Formula, Space group, Case, Theory, Remark, Result, lab value
monoclinic HfSn₃Se₄S₄, "Pm, no. 6", 4:4 superlattice, PBE+D3(BJ), -, mean interatomic distance between sulfur and its 3 nearest neighbouring atoms 2.591 Å; mean interatomic distance between selenium and its 3 nearest neighbouring atoms 2.707 Å, -
NbS₂, -, "2D slab, parallel bilayer, S-on-Nb stacking", PBE+D2, -, DOS near EF (about ±0.2 eV) 0.580 states/eV per atom, -
monoclinic Zn₂SeS, "Cm, no. 8", -, SevenNet-l3i5 (machine-learned potential), -, enthalpy of formation -0.75 eV per atom, -
trigonal In₆As₄SbP, "P3m1, no. 156", 2:2 superlattice, PET-OMAD-S (machine-learned potential), -, average volume per atom 28.8 A^3/atom, -
CdF2, -, sheet, DFT-LDA, -, E_vac − E_CBM 5.58 eV, -
orthorhombic ZnCdSeTe, "Pmm2, no. 25", 1:1 superlattice, mBJ, -, calculated electronic band gap 1.82 eV, -
trigonal CuInI₄, "P3m1, no. 156", -, PBE+D3(BJ), -, enthalpy of formation -0.50 eV per atom, -
PbHgTe2, -, "sheet, two layers, turned 180°, Te over Te", r2SCAN+D3(BJ), -, lattice parameter along the a axis 4.547 Å; mean NN distance 2.888 Å; thickness t measured between outermost atomic centres 14.81 Å; spacing d between monolayer centers in the bilayer 9.441 Å, -
tetragonal Pb₂Sn₂TeSSe₂, "P4/mmm, no. 123", 3:3 superlattice, GGA-PBEsol, -, average volume per atom 28.1 A^3/atom, -
trigonal MgVAsP, "P3̄m1, no. 164", 4:4 superlattice, PET-OMat-S (machine-learned potential), -, enthalpy of formation -0.42 eV per atom, -
TaNbAsP, Imm2, 3 + 3 superlattice, GGA-PBEsol, -, calculated electronic band gap 0.00 eV, -
monoclinic Ta₂Nb₄C₃N₃, "Pm, no. 6", 1:1 superlattice, MACE-MPA-0 (machine-learned potential), -, G_VRH 115.3 GPa; E_VRH 309.6 GPa, -
tetragonal MoGeSi, "I4mm, no. 107", -, DFT-LDA, -, DOS near EF (about ±0.4 eV) 0.187 states/eV per atom, -
tetragonal Co₄Mn₂TiSb, "P4/nmm, no. 129", 2:2 superlattice, GGA-PBEsol, -, magnetic moment per atom 1.37 μB per atom, -
orthorhombic Fe₂NiPt, "Pmmm, no. 47", -, GGA-PBEsol, -, average volume per atom 12.2 A^3/atom, -
SnSiCS, -, "2D slab, bilayer, one layer rotated by 180°, Sn directly above Sn", HSE03, doubtful: the gap is so narrow that the bands may be crossed or inverted, calculated electronic band gap 0.05 eV, -
tetragonal FeCo₂Ni, "P4/mmm, no. 123", -, GGA-PBEsol, -, DOS near EF (about ±0.4 eV) 0.982 states/eV per atom; maximum spin magnetic moment on a single atom 2.585 μB, -
triclinic PdPtAs₄, "P1̄, no. 2", 1:1 superlattice, GGA-PBE, -, direction-averaged hole mass mh (harmonic mean) 0.771 m₀; G_VRH 42.78 GPa; E_VRH 109.0 GPa; ω_max(Γ) of the simulation cell 268.8 1/cm; Hill-averaged Poisson ratio 0.274; longitudinal sound velocity vl (polycrystalline) 4.141 km/s, -
trigonal InGaSb₂, "P3m1, no. 156", 3:3 superlattice, SCAN, doubtful: it includes the strain energy of another functional's geometry, enthalpy of formation -0.13 eV per atom, -
triclinic FeCoPdPtB₄, "P1, no. 1", 2:2 superlattice, SevenNet-0 (machine-learned potential), doubtful: it relaxed to a cell whose proportions differ from the given one's by over 8%, average volume per atom 9.6 A^3/atom, -
monoclinic Cd₂TeSe, "C2/m, no. 12", -, GGA-PBE, -, volumetric mass density 6.782 g/cm³; mean NN distance 2.815 Å; lattice parameter along the a axis 13.96 Å; lattice parameter b 4.162 Å; lattice parameter c 7.395 Å; lattice angle β of the conventional cell 100.6 deg, -
Zn2AlInP2S2, R3m, 1 + 1 superlattice, DFT-LDA, -, calculated electronic band gap 0.81 eV, -
Cd₂AsI, -, 2D slab, DFT-LDA, doubtful, VBM depth below vacuum 4.51 eV, -
orthorhombic PtNiSi₂, "Pmc2₁, no. 26", -, GGA-PBEsol, -, calculated electronic band gap 0.00 eV, -
Ga2SeS, -, "sheet, two layers, turned 180°, S over a hollow", PBE+D3(BJ), doubtful, VBM depth below vacuum 5.43 eV, -
RbKNb2O6, P4mm, 1 + 1 superlattice, GGA-PBE, doubtful, direction-averaged hole mass mh (harmonic mean) 1.663 m₀, -
BiInSeTe₂, -, "2D slab, 2L, θ = 180°, Te atop In", DFT-LDA, doubtful, E_vac − E_CBM 5.43 eV, -
cubic perovskite BaTiO₃, -, -, GW (G0W0 from PBEsol), -, calculated electronic band gap 3.18 eV, "band gap = 3.41 eV (thermal gap from high-temperature equilibrium conductivity (above 600 C), conductivity minimum vs PO2)"
trigonal Ge₂NbSiC₂Sn₂, "P3m1, no. 156", 1:1 superlattice, WC, -, DOS near EF (about ±0.4 eV) 0.517 states/eV per atom, -
LaLuO3, P3m1, -, GGA-PBE, -, average volume per atom 14.7 A^3/atom, -
trigonal PbHgSTe, "P3m1, no. 156", -, PET-MAD-S 1.6 (machine-learned potential), -, enthalpy of formation -0.24 eV per atom, -
orthorhombic NbW₂, "Fmmm, no. 69", -, GGA-PBEsol, -, average volume per atom 16.2 A^3/atom, -